Relaxed structures from a DFT study of these cases:
- the reaction [C4H9S]* + Mo(MeCp)(CO)2(NO) → [C4H9S]Mo(MeCp)(CO)(NO)* + CO (Mo(MeCp)(CO)2(NO) = dicarbonyl(methylcyclopentadienyl)(nitrosyl)molybdenum) at a full inhibitor layer of butanethiol (bound by BuSH → C4H9S* + ½ H2; 5.6 per nm²) on bare TiN(100)
- the reaction Mo(MeCp)(CO)2(NO) → O* + C8H7MoNO2* (Mo(MeCp)(CO)2(NO) = dicarbonyl(methylcyclopentadienyl)(nitrosyl)molybdenum) at a full inhibitor layer of butanethiol (bound by BuSH → C4H9S* + ½ H2; 5.6 per nm²) on bare TiN(100)
- dicarbonyl(methylcyclopentadienyl)(nitrosyl)molybdenum adsorbed on a full inhibitor layer of butanethiol (bound by BuSH → C4H9S* + ½ H2; 5.6 per nm²), less one molecule per cell, on bare TiN(100)
- the reaction Mo(MeCp)(CO)2(NO) → O* + C8H7MoNO2* (Mo(MeCp)(CO)2(NO) = dicarbonyl(methylcyclopentadienyl)(nitrosyl)molybdenum) at a full inhibitor layer of butanethiol (bound by BuSH → C4H9S* + ½ H2; 5.6 per nm²), less one molecule per cell, on bare TiN(100)
- the reaction [C4H9S]* + Mo(MeCp)(CO)2(NO) → [C4H9S]Mo(MeCp)(CO)(NO)* + CO (Mo(MeCp)(CO)2(NO) = dicarbonyl(methylcyclopentadienyl)(nitrosyl)molybdenum) at a full inhibitor layer of butanethiol (bound by BuSH → C4H9S* + ½ H2; 5.6 per nm²), less one molecule per cell, on bare TiN(100)
- dicarbonyl(methylcyclopentadienyl)(nitrosyl)molybdenum adsorbed on a full inhibitor layer of butanethiol (bound by BuSH → C4H9S* + ½ H2; 5.6 per nm²) on bare TiN(100)

They can include metastable forms and reference structures, such as a clean host or a free molecule. Learned potentials proposed many of the starting structures, and made any amorphous part.

A slab (C48H97MoN81O3S10Ti80), relaxed in r2SCAN+rVV10 with the first 80 atoms held:
320
Lattice="13.3585 0 0 0 13.3585 0 0 0 65" pbc="T T F"
N 0 0 6
N 6.679 0 6
Ti 4.676 0.668 6
Ti 11.355 0.668 6
N 2.672 1.336 6
N 9.351 1.336 6
Ti 0.668 2.004 6
Ti 7.347 2.004 6
N 5.343 2.672 6
N 12.023 2.672 6
Ti 3.34 3.34 6
Ti 10.019 3.34 6
N 1.336 4.008 6
N 8.015 4.008 6
Ti 6.011 4.676 6
Ti 12.691 4.676 6
N 4.008 5.343 6
N 10.687 5.343 6
Ti 2.004 6.011 6
Ti 8.683 6.011 6
N 0 6.679 6
N 6.679 6.679 6
Ti 4.676 7.347 6
Ti 11.355 7.347 6
N 2.672 8.015 6
N 9.351 8.015 6
Ti 0.668 8.683 6
Ti 7.347 8.683 6
N 5.343 9.351 6
N 12.023 9.351 6
Ti 3.34 10.019 6
Ti 10.019 10.019 6
N 1.336 10.687 6
N 8.015 10.687 6
Ti 6.011 11.355 6
Ti 12.691 11.355 6
N 4.008 12.023 6
N 10.687 12.023 6
Ti 2.004 12.691 6
Ti 8.683 12.691 6
Ti 0 0 8.112
Ti 6.679 0 8.112
N 4.676 0.668 8.112
N 11.355 0.668 8.112
Ti 2.672 1.336 8.112
Ti 9.351 1.336 8.112
N 0.668 2.004 8.112
N 7.347 2.004 8.112
Ti 5.343 2.672 8.112
Ti 12.023 2.672 8.112
N 3.34 3.34 8.112
N 10.019 3.34 8.112
Ti 1.336 4.008 8.112
Ti 8.015 4.008 8.112
N 6.011 4.676 8.112
N 12.691 4.676 8.112
Ti 4.008 5.343 8.112
Ti 10.687 5.343 8.112
N 2.004 6.011 8.112
N 8.683 6.011 8.112
Ti 0 6.679 8.112
Ti 6.679 6.679 8.112
N 4.676 7.347 8.112
N 11.355 7.347 8.112
Ti 2.672 8.015 8.112
Ti 9.351 8.015 8.112
N 0.668 8.683 8.112
N 7.347 8.683 8.112
Ti 5.343 9.351 8.112
Ti 12.023 9.351 8.112
N 3.34 10.019 8.112
N 10.019 10.019 8.112
Ti 1.336 10.687 8.112
Ti 8.015 10.687 8.112
N 6.011 11.355 8.112
N 12.691 11.355 8.112
Ti 4.008 12.023 8.112
Ti 10.687 12.023 8.112
N 2.004 12.691 8.112
N 8.683 12.691 8.112
Ti 4.663 0.661 10.235
Ti 11.366 0.673 10.223
Ti 0.655 1.997 10.235
Ti 7.358 2.009 10.223
Ti 3.351 3.345 10.223
Ti 10.005 3.333 10.235
Ti 5.998 4.669 10.235
Ti 12.702 4.681 10.224
Ti 1.991 6.005 10.235
Ti 8.694 6.017 10.222
Ti 11.342 7.341 10.235
Ti 4.686 7.353 10.223
Ti 0.679 8.688 10.223
Ti 7.334 8.677 10.235
Ti 3.327 10.012 10.236
Ti 10.03 10.024 10.223
Ti 12.678 11.347 10.236
Ti 6.022 11.36 10.224
Ti 2.015 12.696 10.223
Ti 8.669 12.684 10.236
N 6.673 0.008 10.267
N 2.666 1.344 10.265
N 9.354 1.326 10.268
N 5.347 2.662 10.268
N 12.016 2.68 10.266
N 1.34 3.998 10.269
N 8.009 4.016 10.266
N 10.691 5.334 10.268
N 4.001 5.352 10.266
N 6.683 6.67 10.268
N 13.353 6.687 10.266
N 2.676 8.005 10.269
N 9.345 8.024 10.266
N 12.027 9.341 10.269
N 5.337 9.36 10.267
N 1.33 10.695 10.266
N 8.019 10.677 10.269
N 4.011 12.013 10.269
N 10.681 12.031 10.266
N 0.004 13.348 10.269
N 4.608 0.637 12.293
N 11.413 0.698 12.257
N 0.599 1.972 12.291
N 7.405 2.034 12.258
N 9.949 3.307 12.289
N 3.399 3.37 12.256
N 5.943 4.644 12.291
N 12.75 4.705 12.259
N 1.938 5.98 12.295
N 8.742 6.042 12.254
N 11.288 7.316 12.293
N 4.734 7.378 12.255
N 0.727 8.713 12.258
N 7.28 8.652 12.294
N 3.273 9.988 12.294
N 10.078 10.049 12.255
N 12.623 11.323 12.293
N 6.069 11.385 12.258
N 2.062 12.721 12.258
N 8.615 12.659 12.293
Ti 6.669 0.024 12.376
Ti 9.364 1.312 12.371
Ti 2.663 1.357 12.373
Ti 5.357 2.649 12.372
Ti 12.012 2.695 12.374
Ti 1.351 3.984 12.37
Ti 8.005 4.031 12.374
Ti 10.701 5.322 12.371
Ti 3.999 5.367 12.376
Ti 6.693 6.658 12.371
Ti 13.35 6.701 12.377
Ti 2.686 7.992 12.373
Ti 9.342 8.039 12.376
Ti 12.038 9.326 12.372
Ti 5.334 9.375 12.377
Ti 1.327 10.71 12.376
Ti 8.029 10.664 12.372
Ti 4.022 11.999 12.373
Ti 10.678 12.046 12.375
Ti 0.014 13.335 12.371
S 10.271 0.082 14.514
S 6.263 1.426 14.52
S 2.259 2.745 14.506
S 11.588 4.088 14.509
S 7.603 5.432 14.505
S 3.609 6.764 14.515
S 12.954 8.085 14.518
S 8.95 9.434 14.513
S 4.931 10.773 14.52
S 0.922 12.102 14.515
H 0.072 1.924 15.122
H 9.394 3.282 15.13
H 4.083 0.615 15.174
H 5.428 4.621 15.179
H 1.44 5.943 15.189
H 10.778 7.263 15.175
H 6.774 8.618 15.175
H 2.752 9.958 15.175
H 12.1 11.281 15.151
H 8.086 12.637 15.162
C 5.037 0.766 15.692
C 1.017 2.079 15.655
C 10.344 3.423 15.659
C 6.389 4.767 15.685
C 2.4 6.089 15.696
C 11.735 7.408 15.688
C 7.731 8.768 15.688
C 3.707 10.107 15.692
C 13.052 11.428 15.674
C 9.042 12.774 15.679
H 1.372 1.097 15.975
H 10.693 2.433 15.96
H 6.751 3.78 15.984
H 2.765 5.102 15.99
H 12.097 6.42 15.982
H 8.093 7.783 15.992
H 4.067 9.122 15.997
H 0.051 10.441 15.975
H 9.394 11.784 15.975
H 5.396 13.14 16.002
H 0.435 3.971 16.477
H 9.717 5.277 16.539
H 8.456 1.282 16.56
H 4.455 2.647 16.55
H 5.807 6.637 16.56
H 1.819 7.954 16.586
H 11.142 9.268 16.577
H 7.145 10.641 16.556
H 3.12 11.981 16.557
H 12.455 13.295 16.551
C 0.828 3.014 16.836
C 8.884 0.329 16.885
C 4.864 1.69 16.889
C 10.171 4.336 16.863
C 6.244 5.688 16.886
C 2.244 6.998 16.907
C 11.575 8.315 16.898
C 7.568 9.688 16.888
C 3.54 11.027 16.892
C 12.873 12.338 16.88
H 9.876 0.551 17.297
H 5.849 1.903 17.323
H 1.804 3.223 17.289
H 11.159 4.585 17.264
H 7.242 5.919 17.279
H 3.235 7.213 17.324
H 12.566 8.539 17.311
H 8.558 9.908 17.306
H 4.528 11.247 17.314
H 0.497 12.553 17.316
H 12.282 2.218 17.443
H 2.98 0.871 17.525
H 10.989 11.514 17.51
H 8.339 3.458 17.572
H 4.397 4.861 17.619
H 0.377 6.164 17.565
H 9.718 7.465 17.577
H 5.7 8.859 17.557
H 1.666 10.205 17.557
H 7.021 12.857 17.57
C 13.253 2.446 17.897
C 11.975 11.716 17.944
C 3.962 1.09 17.962
C 9.332 3.701 17.966
C 5.401 5.082 18.001
C 1.367 6.375 17.987
C 10.71 7.691 17.988
C 6.691 9.078 17.974
C 2.656 10.422 17.977
C 8.016 13.072 17.977
H 12.382 10.741 18.233
H 4.372 0.124 18.277
H 0.292 1.487 18.253
H 9.784 2.744 18.252
H 5.831 4.118 18.294
H 1.787 5.405 18.274
H 11.141 6.727 18.281
H 7.111 8.112 18.272
H 3.071 9.456 18.283
H 8.438 12.104 18.267
H 12.688 4.365 18.747
H 11.437 0.216 18.935
H 3.376 2.962 18.909
H 6.114 10.935 18.946
H 2.088 12.29 18.933
H 7.448 1.567 18.964
H 8.735 5.542 18.955
H 4.846 6.944 18.972
H 0.801 8.222 18.982
H 10.119 9.537 18.971
C 13.068 3.394 19.071
C 7.886 0.597 19.211
C 3.791 1.989 19.18
C 9.196 4.583 19.201
C 5.299 5.982 19.225
C 1.222 7.244 19.228
C 10.567 8.572 19.222
C 6.547 9.964 19.204
C 2.51 11.317 19.201
C 11.823 12.583 19.185
H 0.657 3.573 19.584
H 10.171 4.794 19.646
H 6.289 6.187 19.641
H 8.865 0.786 19.661
H 4.749 2.172 19.675
H 2.192 7.41 19.705
H 11.542 8.769 19.676
H 7.519 10.151 19.668
H 3.481 11.5 19.67
H 12.787 12.718 19.685
H 12.363 2.997 19.804
H 3.119 1.536 19.915
H 1.857 10.862 19.95
H 11.138 12.128 19.905
H 7.255 0.127 19.97
H 8.578 4.104 19.964
H 4.694 5.523 20.007
H 0.567 6.773 19.966
H 9.94 8.094 19.978
H 5.903 9.499 19.953
H 0.461 1.185 20.843
H 11.124 1.807 21.084
O 2.702 4.631 21.295
C 0.379 1.216 21.919
O 11.738 5.161 21.859
H 10.739 0.372 22.025
C 1.901 4.148 21.968
C 11.141 1.386 22.09
C 12.547 4.484 22.321
H 2.501 0.986 22.597
C 12.525 1.347 22.651
H 10.472 1.973 22.719
C 1.459 1.116 22.847
Mo 0.544 3.273 23.099
C 12.861 1.34 24.033
C 0.915 1.191 24.152
N 0.868 4.41 24.475
H 12.158 1.417 24.848
H 1.472 1.151 25.076
O 1.079 5.078 25.412
